## Rh2InGa (space group P4/mmm)
r2SCAN+rVV10 results
ΔE_f: -0.63 eV/atom

## Cu4Al3 (space group Cmcm)
DFT (r2SCAN) results
magnetization M: 0.00 μ_B/atom

## NaLi5MgTe4 (space group R3m)
r2SCAN, over all directions results
effective mass of electrons: 0.43 mₑ

## Ba3IrO6 (space group R-3c), ion: Cu, by: interstitial, directions: 1
a search for hops corrected in HSE06 (with a learned potential, which alone relaxed some or all structures) results
E_m (Cu_i, lowest-barrier path, HSE06): 1.99 eV

## ThPaSe4 (space group P2/m)
r2SCAN+D4 results
volume: 33.1 Å³ per atom

## CuAl (space group P213), (210)-oriented surface
DFT (r2SCAN) results
electron work function: 4.56 eV

## CsAgS (space group P4/nmm)
rev-vdW-DF2 results
ΔE_f: -0.67 eV/atom

## tin monotelluride (SnTe) (space group Pm-3m), (310)-oriented surface
r2SCAN+rVV10 results
remark: perhaps lowered by a distortion
γ_surf: 0.16 J/m²

## lithium pentafluoroorthotellurate (LiTeOF5) (space group P-1)
DFT (r2SCAN) results
ΔE_f: -2.20 eV/atom

## MgCdTe2 (space group I-42d)
r2SCAN+rVV10 results
G-modulus: 13 GPa
Young's modulus: 36 GPa

## Ba5La3Sb6 (space group P1)
r2SCAN+rVV10 results
volume: 37.3 Å³ per atom

## Li14Pt5B10C10 (space group R-3m), (0001)-oriented surface
r2SCAN+D4 results
electron work function: 5.70 eV

## stannic selenite (Sn(SeO3)2) (space group P-3)
r2SCAN+rVV10 results
computed energy gap: 3.26 eV

## Sr2MgHfO5 (space group Ima2), (110)-oriented surface
DFT (r2SCAN) results
γ_surf: 1.22 J/m²

## LiBaPdAlS4 (space group I-4)
hybrid DFT (HSE06) results
computed E_g (direct): 1.49 eV
computed SOC-corrected band gap: 1.48 eV
volumetric mass density: 3.91 g/cm^3
energy above the convex hull of competing phases: 76 meV/atom

## Cs2BeSiTe2Se2 (space group C2), neutral Si vacancy defect
DFT (r2SCAN) results
ΔM_tot per vacancy: 0.00 μB

## ScMo4N6 (space group P-31m)
DFT (r2SCAN) results
ΔE_f: -0.90 eV/atom

## Ti4Nb4W4Tl3 (space group I4/mmm)
DFT (r2SCAN) results
magnetization M: 0.00 μ_B/atom

## KScOF2 (space group P4/mmm)
DFT (r2SCAN) results
volume: 14.1 Å³ per atom

## Ba2Sb (space group I4/mmm), (101) surface
r2SCAN+rVV10 results
electron work function: 2.37 eV

## NbPt2Zn (space group I4/mmm)
DFT (r2SCAN) results
ΔE_f: -0.59 eV/atom

## WIr2 (space group Cmcm)
DFT (r2SCAN) results
mean formation energy of a set of vacancies: 2.65 eV

## Li6InSn8Br24 (space group C2)
HSEsol results
computed E_g (direct): 2.38 eV
computed SOC-corrected band gap: 2.35 eV
volumetric mass density: 4.07 g/cm^3
energy above the convex hull of competing phases: 50 meV/atom

## Sn12Ge4O31S (space group Fmm2)
hybrid DFT (HSE06) results
computed energy gap: 2.14 eV